Calculated properties

Nb15In (Pm-3m), neutral In_Nb (site 2 of 4), 32-atom cell / PBEsol / density of states N(E) averaged over approximately E_F ± 0.4 eV: 1.011 states/eV per atom
Fe5Co3B8 (Cm), Mn_Fe (site 2 of 4), 1 in 10 / HSE06 / density of states N(E) averaged over approximately E_F ± 0.4 eV: 0.239 states/eV per atom / degree of spin polarisation around E_F: -14.26 % / net μ_spin per cell: 28.37 Bohr magnetons / largest single-site spin moment (m_max): 2.946 Bohr magnetons
Ga2Si2O7(010) surface (P2_1/c), 4.7 Å film / LDA (remark: doubtful: it includes the strain energy of another functional's geometry) / surface energy per unit area: 1.22 J/m2
BeCdSe2(100) surface (Pmn2_1), 7.8 Å film / PET-MAD-S 1.6 (machine-learned potential) / surface energy per unit area: 0.34 J/m2
CoCuF6 (R-3), Fe_Co, 1 in 4 / r2SCAN (remark: doubtful) / net μ_spin per cell: 9 Bohr magnetons / largest single-site spin moment (m_max): 3.954 Bohr magnetons
SnGe7SeTe7 (P1), Sb_Ge (site 4 of 7), 1 in 14 / r2SCAN / theoretical gap between the highest occupied and lowest unoccupied levels: 0.000 eV
HfVO4 (P2/c) / r2SCAN / formation energy from the elements: -3.20 eV atom⁻¹
NbPtCu, (11-20) slab, about 9 Å thick, with Mn for the outermost Cu / PBEsol / work function: 4.66 eV
Cr2Ta2C3 (P-1), neutral Cr interstitial, 35-atom cell, from the pure elements / HSE06 (remark: doubtful: it includes the strain energy of another functional's geometry) / ΔE_f: 4.86 eV
Ag4AuSn (C2/m) / PBEsol / formation energy from the elements: -0.06 eV atom⁻¹
Ba2YAuO6 (Fm-3m), neutral v_O, 40-atom cell, from the pure elements / HSE06 (remark: doubtful: it includes the strain energy of another functional's geometry) / ΔE_f: 1.23 eV
Au5Ag (Cmmm), (100) surface, 12.4 Å film / PET-MAD-S 1.6 (machine-learned potential) / surface energy per unit area: 1.05 J/m2